- Zr2ScRu3P3 in Amm2: PBE crystallographic density D$_x$ 7.535 g/cm³, nearest-neighbor distance averaged over all atoms 2.545 Å, a-axis length 3.752 Å, unit cell dimension b 11.31 Å, c 6.478 Å, mean separation ⟨d⟩ between scandium and its 11 closest neighbors 2.847 Å